Simulation summary

Formula, System, Functional, Remark, Result
a bilayer of GaSe-type In2SSe (S-In-In-Se from the bottom) on GaSe-type In2SSe (Se-In-In-S from the bottom) midway between AbbA BccB and AbbA CaaC stacking, "sites lettered from the bottom, anions in capitals", HSE06-D3(BJ) on r2SCAN+rVV10 geometries, "not checked against measurements; sensitive to the layer spacing, which this method didn't relax", relative energy with respect to AbbA BccB stacking 31.69 meV per unit cell
parallel bilayer of GaSe with its upper layer shifted 1/6 of the cell's long diagonal from AbbA AbbA stacking, "at -2% biaxial strain, sites lettered from the bottom, anions in capitals, AbbA BccB is at 1/3", r2SCAN+rVV10, not checked against measurements, relative energy with respect to AbbA BccB stacking 37.30 meV per unit cell; perpendicular distance between facing atomic planes of neighbouring layers 3.683 angstrom; potential step (top vacuum minus bottom vacuum) -2.6 mV